With HSE06 on r²SCAN geometries, we obtain for an In atom (bonded to 5 O at 2.08 to 2.33 Å) in In-Ga-O in the amorphous phase (In:Ga at. ratio 1:2) (defect-free, quenched sample 7) (remark: such values missed their lab check, which had only other elements; a learned potential made the glass) a ¹¹⁵In C_Q of 329 MHz.
Calculations on the reaction O-H* + O-Mg(C5H5)* → (O)2Mg* + CpH (later ligand exchange; following O-H* + MgCp2 → O-Mg(C5H5)* + CpH; the grafted Mg is bonded to one O and one OH of the surface) on (101) surface of α-cristobalite SiO2 with 4.9 Q³ silanols per nm² (1.63 nm² cell) with r²SCAN+rVV10 (remark: may be largely strain) yield a highest occupied orbital energy E_HOMO of the reacted slab (vacuum level at zero, any gaseous product desorbed) of -7.06 eV, a post-reaction slab LUMO (vs. vacuum, any volatile product removed) of -1.56 eV and a Δμ_z per cell (z outward, surface after the step minus surface before, any gaseous product removed) of 0.33 e Å.
Calculations on vacancy-mediated migration of Fe in iridium oxide [No. 136] (on Ir's site, paired with a vacancy of Ir) with RPBE on r²SCAN geometries (remark: the same calculation in r2SCAN missed its lab check; a saddle isn't fully relaxed; a lower path may be missing) yield an E_a for diffusion at constant c_v of 3.81 eV.
With r²SCAN, we obtain for an extra Rh atom in silicon-rich hydrogenated amorphous silicon nitride (SiN:H) with 13% H (charge +1, Fermi level at mid-gap, mean over cells' lowest sites) (remark: not checked against measurements; the glass is a bond-switching model; the glass settled further in some cells) a solution energy relative to bulk Rh of 1.03 eV and a solution energy relative to an isolated Rh atom of -4.38 eV.
With PBEsol on HSE06 geometries, we obtain for W at the Hf position adjacent to Sr at the Hf position in monoclinic hafnium oxide (charge -1, spin 1/2, about C1 symmetry, nucleus: Sr with 7 O at 2.28 to 2.46 Å, part of the defect, 3.32 Å from the atom with the most spin) a ⁸⁷Sr quadrupolar coupling constant C_Q of 42.9 MHz and a Voronoi atomic spin population ρ of 0.001 electrons.
With HSE06 (partly with r²SCAN force constants) + T-matrix and Boltzmann transport, we obtain for Co on In's site in ZnInGaO4 [R3m] (ordered model, charge +1, 1 unpaired electron, no free-carrier scattering, 1e20 defects/cm³, averaged over directions) (remark: the same calculation in r2SCAN missed its lab check on dopants that give free carriers; the defect's scattering is probably a little low; leaves out scattering by the defect's spin or reorientation; the change in the bonds probably reaches beyond the atoms calculated; the real, disordered material conducts heat much less well) a 200 K lattice thermal conductivity of 35.9 W/(m K), a 400 K lattice thermal conductivity of 15.7 W/(m K) and a 600 K lattice thermal conductivity of 10.1 W/(m K).
Calculations on Cd at the Sn position in rutile tin dioxide (charge -1, spin 1/2, about C2h symmetry, nucleus: O with 2 Sn at 2.04 Å and 1 Cd at 2.15 Å, with the most spin, mean of 2 alike) with HSE yield a ¹⁷O HFC principal value A_ii (lowest in magnitude) of -2.33 MHz, an oxygen-17 hyperfine interaction tensor eigenvalue with the middle absolute value of -3.53 MHz, a ¹⁷O A-tensor eigenvalue of largest magnitude of -131 MHz and a core-polarisation term of the isotropic ¹⁷O HFCC of 36.4 MHz.
With LC-ωPBE-D3(BJ)/SMD//B3LYP-D4, we obtain for H2F3⁻-induced Si–O scission of Si(NH2)(OH)2-OSiH3 (SiON cluster model) in water (3 further explicit waters, etchant at 1 mol/L, associative path) (remark: this method missed its lab check; probably overstates the barrier, as another protonated group would leave first) a Δ‡G at 25 °C (greatest increase from the reactants or any preceding local minimum) of 43.7 kJ mol⁻¹ and a log10 of the per-bond transition state theory rate in s⁻¹ at 25 °C in 1 M etchant of 5.1.
With RPBE on rescaled r²SCAN geometries, we obtain for a freestanding 0.36-nm-thick (101)-oriented thin film of Ru2Al3 [No. 139] (6 atomic layers, both faces Al-terminated and cut 0.58 Å above the next Al layer) (remark: this method missed its lab check on elements' work functions; partly reconstructed from the ideal cut) a work function of 3.66 eV.
With rev-vdW-DF2//r²SCAN+rVV10, we obtain for the reaction N2H4 → NHNH2* + H* (dissociative adsorption) on bare wurtzite ZnO(10-10) (1.34 nm² cell) (remark: r2SCAN+rVV10 missed its lab check on barriers; a lower path may exist) an activation barrier relative to the adsorbed state of 0.71 eV, an apparent activation energy (TS relative to the separated reactants) of -1.12 eV and an activation energy of the reverse reaction of 0.43 eV.
Calculations on Au_Ta in a-Ta50Si20N30 (mean over sites) with PBEsol on r²SCAN geometries (remark: not checked against measurements; a learned potential made the glass; only 1 site gave a value; sites were chosen for an easy hop of the host's atom) yield a binding energy with an adjacent tantalum vacancy, positive when binding is favorable of 0.64 eV.
Calculations on AlH3(N(CH3)3) adsorbed on Al/Ni-terminated NiAl(110) precovered with 2.4 dmap per nm² (1.64 nm² cell, dmap: 1-dimethylamino-2-propoxide) with RPBE//rev-vdW-DF2 (remark: the same calculation in rev-vdW-DF2 missed its lab check on clean surfaces; the layer has a lower arrangement that the search missed) yield an E_ads (negative if bound) of -0.99 eV.
Calculations on a Ga atom (bonded to 4 O; to 5 O without the defect; 3.69 Å from the defect) at an O vacancy with one H 3.9 Å away (charge +1; as H on metal; the missing O was bonded to 3 Ga; the metals nearest to the vacant site are Ga at 1.8 Å, Ga at 2.1 Å, Ga at 2.4 Å, Ga at 2.9 Å and Ga at 3.2 Å) in Ga-Zn-O in the amorphous phase (Ga:Zn at. ratio 5:1) with r²SCAN (remark: such values missed their lab check; a learned potential made the glass) yield a nuclear quadrupole coupling constant C_Q of ⁷¹Ga of -20.6 MHz and a quadrupole asymmetry parameter η of 0.84.
With GGA-PBEsol, we obtain for amorphous Ru45Al30C25 (melt-quenched) (remark: some light atoms bonded to each other; a learned potential made the glass) a shortest C–C distance of 1.36 Å, a C–Al distance of closest approach of 1.97 Å, a C–Ru distance of closest approach of 1.88 Å, a shortest Al–Al distance of 2.51 Å, an Al–Ru distance of closest approach of 2.38 Å and a shortest Ru–Ru distance of 2.48 Å.
Calculations on an ordered alloy with Re on 1 of 16 Ru sites in Ru [P63/mmc] (neutral Ru15Re cell of symmetry P-6m2, in tension along [0001], other stresses relaxed) with GGA-PBEsol yield a σ_true (tension, ε = 1%) of 5.97 GPa, a σ_true (tension, ε = 2.5%) of 14.4 GPa, a σ_true (tension, ε = 5%) of 27.1 GPa, a σ_true (tension, ε = 7.5%) of 37.7 GPa, a σ_true (tension, ε = 10%) of 46.1 GPa and a σ_true (tension, ε = 10.6%) of 47.5 GPa.
Calculations on an O atom (bonded to 1 Al at 1.84 Å, 2 Zr at 2.12 to 2.29 Å and 1 W at 2.31 Å; bonded to the added Al; 1.4 Å outside the electrode's outer plane that the polarization points towards) at Al on W's site (0.6 Å outside the electrode's outer plane that the polarization points towards) in a stack of W(001)/Hf0.5Zr0.5O2 (orthorhombic)/W(001) + 6.0 O/nm² with r²SCAN (remark: one small model of the interface; the stack has a lower, rebuilt form) yield a q_Bader(O) in the ground state of -1.46 e.